DFT results

Task: estimate the transition-state theory on ωB97M-V//r2SCAN+rVV10 result for SiH4 adsorbed on non-crystalline SiO2 with 4.1 surface OH groups per square nanometer (A = 1.45 nm² per cell) (remark: not checked against measurements; one patch of a glass that a learned potential made; the slab has a lower form).
Answer: Arrhenius Ea for molecular desorption at 250 °C 0.26 eV, lg(k_des/s⁻¹), molecular desorption, T = 150 °C 11.1, lg(k_des/s⁻¹), molecular desorption, T = 250 °C 11.7, lg(k_des/s⁻¹), molecular desorption, T = 350 °C 12.0 and lg(k_des/s⁻¹), molecular desorption, T = 450 °C 12.3

Q: What does transition-state theory on rev-vdW-DF2//r2SCAN+rVV10 give for MoCl5 adsorbed on a full inhibitor layer of dichlorodimethylsilane (bound by SiMe2Cl2 + H* → SiC2H6Cl* + HCl; 2.6 per nm²), less one molecule per cell, on amorphous Si3N4 with 4.3 NH2 and 4.3 NH per nm² (1.16 nm² cell) (remark: not checked against measurements; one patch of a glass that a learned potential made; the slab has a lower form; with estimated vibrations)?
A: The Arrhenius Ea for molecular desorption at 400 °C is 1.05 eV, the lg(k_des/s⁻¹), molecular desorption, T = 250 °C is 9.0, the lg(k_des/s⁻¹), molecular desorption, T = 400 °C is 11.3 and the lg(k_des/s⁻¹), molecular desorption, T = 550 °C is 12.7.